crystal; symmetry; system; functional; remark; result
YPb2; Cmcm; -1.5% biaxial strain in the (100) plane; r2SCAN; -; lowest q = 0 optical phonon frequency ν_opt (minus sign if imaginary) 35.71 cm^-1
lithium cadmium fluoride Li₂CdF₆; Fm-3m; -; PBEsol; -; lowest q = 0 optical phonon frequency ν_opt (minus sign if imaginary) -224.6 cm^-1
silver ferrite; I-42d; -; HISS; -; lowest q = 0 optical phonon frequency ν_opt (minus sign if imaginary) 59.24 cm^-1
alpha-lithium iodate; -; +1.6% biaxial (0001) strain at constant perpendicular cell length; PBEsol; -; lowest q = 0 optical phonon frequency ν_opt (minus sign if imaginary) 98.27 cm^-1
aluminum vanadate; Cmcm; -; PBEsol; -; "lowest q = 0 optical phonon frequency ν_opt (minus sign if imaginary) 179.6 cm^-1; average electronic part of the relative permittivity 4.122; polarization-averaged long-wavelength refractive index 2.030"
In3AlSbP3; Pmm2; -; PET-OMAD-S (machine-learned potential); -; lowest q = 0 optical phonon frequency ν_opt (minus sign if imaginary) 57.94 cm^-1
hafnium copper sulfide HfCu₃S₄; I-42m; -; PBEsol; -; lowest q = 0 optical phonon frequency ν_opt (minus sign if imaginary) 42.72 cm^-1
MgCaO2; R-3m; -2.4% biaxial strain in the (0001) plane; r2SCAN; -; "lowest q = 0 optical phonon frequency ν_opt (minus sign if imaginary) 224.1 cm^-1; average electronic part of the relative permittivity 3.386; polarization-averaged long-wavelength refractive index 1.840; optical birefringence (extraordinary minus ordinary) 0.017"
AuSn; P21/m; -; HSE06; -; lowest q = 0 optical phonon frequency ν_opt (minus sign if imaginary) 41.16 cm^-1
Ti-Cu compound Ti₃Cu₂; I4/mmm; 4 GPa; EAM (force field); -; lowest q = 0 optical phonon frequency ν_opt (minus sign if imaginary) 149.2 cm^-1
Ta-Fe-Au-Al compound TaFeAuAl; F-43m; -; HSE06; not the ground state; lowest q = 0 optical phonon frequency ν_opt (minus sign if imaginary) 130.5 cm^-1
Ir2AgAuSn8; I4/mmm; +2.25% shear strain between [001] and [100]; PBEsol; -; lowest q = 0 optical phonon frequency ν_opt (minus sign if imaginary) 57.14 cm^-1
Al₂Ag₂SSe₃; C2; -; r2SCAN; -; "lowest q = 0 optical phonon frequency ν_opt (minus sign if imaginary) 26.26 cm^-1; average electronic part of the relative permittivity 5.898; polarization-averaged long-wavelength refractive index 2.429"
NiCoRh₄La₂B₂; I4/mmm; -; PBEsol; -; lowest q = 0 optical phonon frequency ν_opt (minus sign if imaginary) 63.29 cm^-1
tungsten carbide W₄C₃; R3m; -; PBEsol; -; lowest q = 0 optical phonon frequency ν_opt (minus sign if imaginary) 63.57 cm^-1
CaPd2AsP3; Imm2; -1.2% biaxial strain in the (001) plane; PBEsol; -; lowest q = 0 optical phonon frequency ν_opt (minus sign if imaginary) 46.68 cm^-1
BiSbGeO₅; Cm; -; r2SCAN; -; "lowest q = 0 optical phonon frequency ν_opt (minus sign if imaginary) 21.24 cm^-1; average electronic part of the relative permittivity 4.707; polarization-averaged long-wavelength refractive index 2.170"
Al₂InPAs₂; I-4m2; -; r2SCAN; -; "lowest q = 0 optical phonon frequency ν_opt (minus sign if imaginary) 70.87 cm^-1; mean phonon thermal conductivity κ_ph at a temperature of 300 K 22.40 W m-1 K-1; 300 K lattice thermal conductivity (LTC) transverse to the c axis 26.18 W m-1 K-1; average lattice thermal conductivity of the isotopically pure crystal at 300 K 22.44 W m-1 K-1"
Hf-Au compound HfAu₂; I4/mmm; -; HSE06; -; lowest q = 0 optical phonon frequency ν_opt (minus sign if imaginary) 94.88 cm^-1
BaRu2AsP; I4mm; -; HSE06; -; lowest q = 0 optical phonon frequency ν_opt (minus sign if imaginary) 76.75 cm^-1
chalcopyrite magnesium silicon arsenide; -; 0.5 GPa; PBEsol; -; lowest q = 0 optical phonon frequency ν_opt (minus sign if imaginary) 69.66 cm^-1
ruthenium germanide Ru₅Ge; P2/m; -; PBEsol; doubtful: it relaxed to a cell whose proportions differ from the given one's by over 8%; lowest q = 0 optical phonon frequency ν_opt (minus sign if imaginary) 62.43 cm^-1
Sc3RuGaAl2Ge2; Amm2; -; PBEsol; -; lowest q = 0 optical phonon frequency ν_opt (minus sign if imaginary) 126.9 cm^-1
Mo-Mn-Fe-Al compound MoMnFeAl; P4mm; (100) plane strained biaxially by +2.4%; PBEsol; -; lowest q = 0 optical phonon frequency ν_opt (minus sign if imaginary) 104.6 cm^-1
monocalcium aluminate; P6₃22; -; r2SCAN; -; lowest q = 0 optical phonon frequency ν_opt (minus sign if imaginary) -174.7 cm^-1
ZrTiCo2Cu2In2; P-4m2; +1.6% biaxial strain in the (110) plane; PBEsol; -; lowest q = 0 optical phonon frequency ν_opt (minus sign if imaginary) 60.40 cm^-1
AlB2-type scandium diboride; -; (0001) plane strained biaxially by +0.8%; PET-OMat-S (machine-learned potential); -; lowest q = 0 optical phonon frequency ν_opt (minus sign if imaginary) 404.8 cm^-1
hafnium tin oxide Hf₃SnO₈; C2/m; -; HSE06; -; lowest q = 0 optical phonon frequency ν_opt (minus sign if imaginary) 85.37 cm^-1
Al₂Mg₂Te₄Se; P-3m1; uniaxial [1-100] strain of +0.5%; vdW-DF2; -; lowest q = 0 optical phonon frequency ν_opt (minus sign if imaginary) -38.23 cm^-1
Cr7Ge; Pm-3; +1% biaxial strain in the (001) plane, other dimensions held; PET-OMat-S (machine-learned potential); -; lowest q = 0 optical phonon frequency ν_opt (minus sign if imaginary) 145.8 cm^-1
Mg3HgS3Se; Cm; -; PBEsol; -; lowest q = 0 optical phonon frequency ν_opt (minus sign if imaginary) 34.95 cm^-1
Rh-Sn-Pb compound Rh₂Sn₃Pb; Fmm2; -; PBEsol; -; lowest q = 0 optical phonon frequency ν_opt (minus sign if imaginary) 83.90 cm^-1